TiCoCu2 (P4mm) by DFT (PBE) -> electronic DOS g(EF) 0.470 states/eV per atom
trigonal Ga2Pb2Te5 (P-3m1, #164) by r²SCAN+SOC (remark: doubtful) -> electronic DOS g(EF) 0.363 states/eV per atom
niggliite (SnPt) by r2SCAN meta-GGA -> electronic DOS g(EF) 0.360 states/eV per atom, average vF 10.14 10⁵ m/s
trigonal CuMgSe2 (P3m1, #156) by r2SCAN meta-GGA -> electronic DOS g(EF) 0.594 states/eV per atom, average vF 3.266 10⁵ m/s
trigonal PtSeTe (P3m1, #156), P = 2 GPa by rVV10 -> electronic DOS g(EF) 0.370 states/eV per atom
trigonal hafnium trichloride (P-31m, #162) by rSCAN -> electronic DOS g(EF) 0.747 states/eV per atom
orthorhombic CuIrMo2 (Pmm2, #25), P = 8 GPa by revTPSS -> electronic DOS g(EF) 0.652 states/eV per atom, average vF 4.207 10⁵ m/s
orthorhombic ordered Hf0.5Ti0.5N (Pmmn, #59), shear strain of +2.4% between the [010] and [001] directions by DFT (PBE) -> electronic DOS g(EF) 0.306 states/eV per atom, strain energy Es 1.679 meV per atom, shear stress component 2.098 GPa